Rh4 adsorbed on the fluorinated α-Al₂O₃(0001) surface with 15.3 bridging F atoms per nm², lowest form found, unreacted with the surface by DFT (PBEsol) (remark: the same calculation in r2SCAN+rVV10 missed its lab check) → per-atom dissociation energy of the supported cluster into isolated adatoms 3.10 eV, energy to remove one atom from the cluster as an isolated adatom 4.42 eV, energy per atom above the bulk-metal reference 3.56 eV, Eb/n relative to isolated gas-phase atoms (positive = bound) 3.11 eV, energy required to break up into separate 2- and 2-atom clusters on the surface 4.53 eV
breaking of the silicon-silicon bond in Si(OH)₃-SiH₃ (a molecular model of silicon) by liquid water, 3 further explicit waters, in pure water, associative path by PBE0-D3(BJ)/SMD//B3LYP-D4 (remark: this method missed its lab check) → G(reactant complex) − G(separated reactants) at 25 °C 9.2 kJ mol⁻¹, ΔG_TS1 relative to the sum of the isolated reactants (Si–O bond making, T = 25 °C) 58.6 kJ mol⁻¹, free-energy difference at 25 °C (first intermediate, an adduct, minus separated reactants) 49.6 kJ mol⁻¹, Gibbs free energy of TS2 (Si–Si cleavage and H transfer) relative to the separated reactants at 25 °C 94.2 kJ mol⁻¹, ΔG(separated reactants → Int2) at 25 °C, with the bond cleaved and a new substituent on the central atom 66.1 kJ mol⁻¹, free energy of the third transition state (3 hydrogen transfers) relative to the isolated reactants at 25 °C 66.2 kJ mol⁻¹
(401) symmetric tilt boundary about the [010] axis in rutile-phase TiO₂ by hybrid DFT (HSE06) (remark: from thin grains and few k-points, so it can be tenths of an eV off; the two grains' band edges are offset, which narrows the gap; may depend on the cell's size; a lower structure may exist; the boundary is a wide layer) → calculated band gap Eg 3.48 eV, highest occupied level relative to the bulk VBM -0.23 eV, lowest unoccupied level relative to the bulk conduction band minimum 0.11 eV
Mo(110) with 3.6 Cl per nm² on its terrace, etch step *MoCl + *Cl → MoCl2(g) (the Mo is an adatom, and takes Cl from the terrace), 1.12 nm² cell by RPBE//r2SCAN+rVV10 (remark: not checked against measurements; a lower path may exist) → activation barrier 0.89 eV, reverse barrier height referenced to the adsorbed products 0.89 eV